Computed values

Compound	Symmetry	Method	Result
potassium tin vanadium fluoride KSn2VF8	P-1	r²SCAN+U+rVV10	electron DOS effective mass 13 m_0; 300 K effective density of conduction-band states NC 1.2e+21 cm^-3; separation between the lowest conduction band and the next one of the same spin 1.20 eV; energy separation to the opposite-spin conduction band minimum 0.95 eV; valence-band hole effective mass 23 m_0; density-of-states mass md* for holes 12 m_0
strontium manganese fluoride SrMnF6	R-3	r²SCAN+U	electron DOS effective mass 8.9 m_0; 300 K effective density of conduction-band states NC 6.6e+20 cm^-3; separation between the lowest conduction band and the next one of the same spin 0.00 eV; energy separation to the opposite-spin conduction band minimum 0.68 eV; valence-band hole effective mass 6.4 m_0; density-of-states mass md* for holes 11 m_0
FeVO4·H2O	P-1	r²SCAN+U	electron DOS effective mass 14 m_0; 300 K effective density of conduction-band states NC 1.3e+21 cm^-3; separation between the lowest conduction band and the next one of the same spin 0.01 eV; valence-band hole effective mass 6.1 m_0; density-of-states mass md* for holes 5.7 m_0; effective density of states in the valence band at room temperature 3.5e+20 cm^-3
rubidium molybdenum fluoride Rb4MoF10	Cm	r2SCAN	electron DOS effective mass 22 m_0; 300 K effective density of conduction-band states NC 2.6e+21 cm^-3; E_CB2 − E_CB1 2.04 eV; valence-band hole effective mass 18 m_0; density-of-states mass md* for holes 20 m_0; effective density of states in the valence band at room temperature 2.3e+21 cm^-3
potassium manganese oxide K4Mn2O7	C2/m	r²SCAN+U	electron DOS effective mass 6.3 m_0; 300 K effective density of conduction-band states NC 3.9e+20 cm^-3; separation between the lowest conduction band and the next one of the same spin 0.73 eV; valence-band hole effective mass 8.9 m_0; density-of-states mass md* for holes 8.6 m_0; effective density of states in the valence band at room temperature 6.4e+20 cm^-3
magnesium cadmium arsenide MgCd2As2	P-3m1	r2SCAN	electron DOS effective mass 0.41 m_0; 300 K effective density of conduction-band states NC 6.5e+18 cm^-3; E_CB2 − E_CB1 1.05 eV; valence-band hole effective mass 0.55 m_0; density-of-states mass md* for holes 1.6 m_0; effective density of states in the valence band at room temperature 4.9e+19 cm^-3
lithium yttrium neptunium selenide Li3Y2NpSe6	C2/m	r2SCAN	electron DOS effective mass 0.70 m_0; 300 K effective density of conduction-band states NC 1.5e+19 cm^-3; separation between the lowest conduction band and the next one of the same spin 0.44 eV; energy separation to the opposite-spin conduction band minimum 0.20 eV; valence-band hole effective mass 1.6 m_0; density-of-states mass md* for holes 2.3 m_0
potassium vanadium fluoride K5V3F14	Cccm	r²SCAN+U	electron DOS effective mass 15 m_0; 300 K effective density of conduction-band states NC 1.5e+21 cm^-3; separation between the lowest conduction band and the next one of the same spin 0.20 eV; density-of-states mass md* for holes 19 m_0; effective density of states in the valence band at room temperature 2e+21 cm^-3; energy offset ΔE to the next same-spin valence band 0.01 eV
Cu5Mn2P4O18H2	P-1	r²SCAN+U	electron DOS effective mass 15 m_0; 300 K effective density of conduction-band states NC 1.4e+21 cm^-3; separation between the lowest conduction band and the next one of the same spin 0.03 eV; valence-band hole effective mass 36 m_0; density-of-states mass md* for holes 15 m_0; effective density of states in the valence band at room temperature 1.4e+21 cm^-3
C7H17NO2Si	P21	r²SCAN+rVV10	electron DOS effective mass 4.0 m_0; 300 K effective density of conduction-band states NC 2e+20 cm^-3; E_CB2 − E_CB1 0.01 eV; valence-band hole effective mass 19 m_0; density-of-states mass md* for holes 12 m_0; effective density of states in the valence band at room temperature 1e+21 cm^-3
RbAmGeS4	P21	r²SCAN+rVV10	electron DOS effective mass 7.1 m_0; 300 K effective density of conduction-band states NC 4.8e+20 cm^-3; separation between the lowest conduction band and the next one of the same spin 0.00 eV; energy separation to the opposite-spin conduction band minimum 2.10 eV; valence-band hole effective mass 5.3 m_0; density-of-states mass md* for holes 6.0 m_0
Tm3O4Cl	Cmcm	r2SCAN	electron DOS effective mass 0.45 m_0; 300 K effective density of conduction-band states NC 7.6e+18 cm^-3; E_CB2 − E_CB1 0.77 eV; valence-band hole effective mass 2.0 m_0; density-of-states mass md* for holes 2.0 m_0; effective density of states in the valence band at room temperature 7.2e+19 cm^-3
magnesium chromium oxide Mg3Cr2O8	C2221	r²SCAN+U	electron DOS effective mass 11 m_0; 300 K effective density of conduction-band states NC 8.7e+20 cm^-3; separation between the lowest conduction band and the next one of the same spin 0.00 eV; energy separation to the opposite-spin conduction band minimum 1.18 eV; valence-band hole effective mass 15 m_0; density-of-states mass md* for holes 14 m_0
rubidium thallium fluoride Rb3TlF6	I4/mmm	r2SCAN	electron DOS effective mass 0.66 m_0; 300 K effective density of conduction-band states NC 1.3e+19 cm^-3; E_CB2 − E_CB1 2.62 eV; valence-band hole effective mass 1.5 m_0; density-of-states mass md* for holes 4.1 m_0; effective density of states in the valence band at room temperature 2.1e+20 cm^-3
calcium titanium oxide CaTiO3	P4mm	r2SCAN	electron DOS effective mass 1.3 m_0; 300 K effective density of conduction-band states NC 3.6e+19 cm^-3; E_CB2 − E_CB1 0.91 eV; valence-band hole effective mass 1.5 m_0; density-of-states mass md* for holes 3.0 m_0; effective density of states in the valence band at room temperature 1.3e+20 cm^-3
cadmium protactinium neptunium oxide CdPa2NpO8	I-4m2	r2SCAN	electron DOS effective mass 7.2 m_0; 300 K effective density of conduction-band states NC 4.9e+20 cm^-3; separation between the lowest conduction band and the next one of the same spin 0.04 eV; valence-band hole effective mass 19 m_0; density-of-states mass md* for holes 14 m_0; effective density of states in the valence band at room temperature 1.3e+21 cm^-3
K2PO3F	Pnma	r2SCAN	electron DOS effective mass 0.53 m_0; 300 K effective density of conduction-band states NC 9.8e+18 cm^-3; E_CB2 − E_CB1 1.28 eV; valence-band hole effective mass 4.1 m_0; density-of-states mass md* for holes 5.8 m_0; effective density of states in the valence band at room temperature 3.5e+20 cm^-3
HgCsIBr2	P21/m	r²SCAN+rVV10	electron DOS effective mass 0.50 m_0; 300 K effective density of conduction-band states NC 9e+18 cm^-3; E_CB2 − E_CB1 0.41 eV; valence-band hole effective mass 1.5 m_0; density-of-states mass md* for holes 3.0 m_0; effective density of states in the valence band at room temperature 1.3e+20 cm^-3
sodium holmium yttrium selenide Na2HoYSe4	P2/m	r²SCAN+rVV10	electron DOS effective mass 1.1 m_0; 300 K effective density of conduction-band states NC 3e+19 cm^-3; E_CB2 − E_CB1 0.01 eV; valence-band hole effective mass 0.75 m_0; density-of-states mass md* for holes 1.5 m_0; effective density of states in the valence band at room temperature 4.5e+19 cm^-3
calcium nitride Ca3N2	Ia-3	r2SCAN	electron DOS effective mass 0.31 m_0; 300 K effective density of conduction-band states NC 4.4e+18 cm^-3; E_CB2 − E_CB1 1.16 eV; valence-band hole effective mass 8.2 m_0; density-of-states mass md* for holes 14 m_0; effective density of states in the valence band at room temperature 1.3e+21 cm^-3
lanthanum iron chloride La6FeCl11	C2/m	r²SCAN+rVV10	electron DOS effective mass 12 m_0; 300 K effective density of conduction-band states NC 1.1e+21 cm^-3; separation between the lowest conduction band and the next one of the same spin 0.71 eV; valence-band hole effective mass 18 m_0; density-of-states mass md* for holes 9.9 m_0; effective density of states in the valence band at room temperature 7.9e+20 cm^-3
lanthanum indium gallium bromide LaIn2GaBr6	R3	r²SCAN+rVV10	electron DOS effective mass 4.8 m_0; 300 K effective density of conduction-band states NC 2.6e+20 cm^-3; E_CB2 − E_CB1 0.06 eV; valence-band hole effective mass 1.0 m_0; density-of-states mass md* for holes 1.0 m_0; effective density of states in the valence band at room temperature 2.6e+19 cm^-3
AgZn(SeO4)2	C2/m	r2SCAN	electron DOS effective mass 4.4 m_0; 300 K effective density of conduction-band states NC 2.3e+20 cm^-3; separation between the lowest conduction band and the next one of the same spin 2.29 eV; valence-band hole effective mass 2.0 m_0; density-of-states mass md* for holes 2.0 m_0; effective density of states in the valence band at room temperature 6.9e+19 cm^-3
calcium bismuth titanium oxide CaBi4Ti4O15	Cmc21	r2SCAN	electron DOS effective mass 2.4 m_0; 300 K effective density of conduction-band states NC 9.2e+19 cm^-3; E_CB2 − E_CB1 0.00 eV; valence-band hole effective mass 7.5 m_0; density-of-states mass md* for holes 12 m_0; effective density of states in the valence band at room temperature 1e+21 cm^-3